When GeNiZr half-Heusler is calculated with PET-OMat-S (machine-learned potential) (remark: without LO-TO splitting), the highest optical phonon frequency at Γ is 245 1/cm.
We ran MS-B86bl on RhPb2 in I4/mcm and found that its electronic density of states near the Fermi level (within about 0.2 eV) is 0.497 states/eV per atom.
When AuTiZn2 in P4/mmm, no. 123 is calculated with PBEsol, the ΔH_f is -0.3 eV/atom.
When Co2Fe8GaSn in I4/mmm, no. 139 is calculated with HSE06 (remark: doubtful: it relaxed to a cell whose proportions differ from the given one's by over 8%), the net magnetic moment μ is 2.3 μ_B/atom.